First-principles data

[r2SCAN] amorphous InGaZnO4 (cooled at 270 K/ps), 24 In atoms, defect-free, quenched sample 6 (remark: not checked against measurements; a learned potential made the glass): mean initial-state In 1s binding-energy shift (of the 10 bonded to 5 O, relative to the mean of all) = 0.05 eV, mean initial-state In 1s binding-energy shift (of the 13 bonded to 6 O, relative to the mean of all) = -0.06 eV
[r2SCAN] amorphous In-Zn oxide (In:Zn = 1:1), 36 In atoms, defect-free, quenched sample 2 (remark: not checked against measurements; a learned potential made the glass): mean initial-state In 1s binding-energy shift (of the 17 bonded to 5 O, relative to the mean of all) = 0.12 eV, mean initial-state In 1s binding-energy shift (of the 17 bonded to 6 O, relative to the mean of all) = -0.14 eV